Computed values

Q: What does r2SCAN give for CdGeAsP [Cc, #9]?
A: The hole polaron effective mass is 0.18 mₑ.

Q: What does r2SCAN give for Zr2RuPtBi2 [I-42d, #122]?
A: The hole polaron effective mass is 0.64 mₑ.

Task: estimate the r2SCAN result for Ge2ON2 [Imm2, #44].
Answer: hole polaron effective mass 2.6 mₑ

Q: What does r2SCAN+rVV10 and r2SCAN give for Cd2ZnSe2S [Cmc21, #36]?
A: The hole polaron effective mass is 0.86 mₑ.

Task: estimate the r2SCAN result for chalcopyrite MgSiN2 [I-42d].
Answer: hole polaron effective mass 2.9 mₑ

Q: What does r2SCAN+rVV10 and r2SCAN give for Zn5In2Te8 [I-4m2]?
A: The hole polaron effective mass is 0.54 mₑ.

Task: estimate the r2SCAN+rVV10 and r2SCAN result for Ruddlesden-Popper Ba4Zr3S10 [I4/mmm, #139].
Answer: hole polaron effective mass 2.2 mₑ

Task: estimate the r2SCAN result for thorium nitride chloride [P4/nmm, #129].
Answer: hole polaron effective mass 3.2 mₑ

Task: estimate the r2SCAN result for MgGaAlO4 [P4122, #91].
Answer: hole polaron effective mass 10 mₑ

Task: estimate the r2SCAN result for NaSm3SiS7 [P63, #173].
Answer: hole polaron effective mass 3.0 mₑ

Task: estimate the r2SCAN+rVV10 and r2SCAN result for GaAlTe3 [Cc].
Answer: hole polaron effective mass 0.49 mₑ

Task: estimate the r2SCAN result for B-ditantalum pentoxide [C2/c, #15].
Answer: hole polaron effective mass 14 mₑ